Computed values

Al2Fe3Nb3 (C2/c); DFT-r2SCAN; mean E_vac for a set of vacancies 2.20 eV
WPb12NaS14 (R-3); r2SCAN+rVV10; calculated density 7.35 g/cm^3; formation energy with respect to competing phases 70 meV/atom; E_coh per atom 3.84 eV/atom
ScGaS3 (Cmc21); DFT-r2SCAN; bulk modulus B 27 GPa
mazorite (Ba3P2O8); DD-r2SCANH with spin-orbit coupling; difference between the lowest direct and fundamental band gaps (E_dir − E_g) in DD-r2SCANH 0.04 eV
GaSrSbO (P6_3mc); r2SCAN+rVV10; calculated density 5.26 g/cm^3; formation energy with respect to competing phases 27 meV/atom; E_coh per atom 4.30 eV/atom
Zn2Au3Sc (P-3m1), (0001) surface plane; the study of adsorption in HSE06 (starting from r2SCAN's structures); HSE06-calculated hydrogen adsorption energy ΔE_H 0.05 eV; energy of adsorption of CO from the Heyd–Scuseria–Ernzerhof (HSE06) functional -0.54 eV; HSE06-calculated ΔE_H* − ΔE_CO* 0.59 eV
ScTe3 (P2_1/m), scheme: MBD-FI, parts: layers; HSE06 without dispersion (on r2SCAN+D4's structures); E_exf (HSE06, no dispersion) 1.2 meV Å⁻²
tetragonal BaC2 (I4/mmm); PBE0; average volume per atom 23.0 Å³ per atom